Computed values

Ni3AsP [P21/c] by r2SCAN -> average net Bader charge per Ni atom 0.17 e, average net Bader charge per As atom -0.16 e, average net Bader charge per P atom -0.34 e